densified form of amorphous SiO$_2$, reaction Si-O + H2O → Si-OH + H-O of one molecule with one Si-O bond, at one 1.62 Å bond picked for a low transition state, with the attacked Si bonded to 4 O, and the leaving O to 2 Si at an angle of 138° to the bond by r2SCAN on r2SCAN+rVV10 geometries (remark: not checked against measurements; the glass is a bond-switching model) -> energy of the pre-reaction complex relative to the gas-phase molecule and the bare glass -0.28 eV
S adsorbed on clean Mo(100), coverage 5.1 nm⁻², 0.79 nm² cell by r2SCAN+rVV10 (remark: r2SCAN+rVV10's magnetism here may be an artefact) -> initial-state mean Bader charge of the surface molybdenum atoms that go on to bond 2 added S -0.10 e, mean atoms-in-molecules (AIM) Bader charge after the modification for surface Mo having 2 added S in its coordination shell 0.37 e, initial mean bond distance to back-bonded Mo neighbours, intact bonds, for surface Mo that takes up 2 added S 2.713 Å, post-modification average Mo–Mo back-bond distance (unbroken bonds) at surface Mo sites with 2 added S 2.844 Å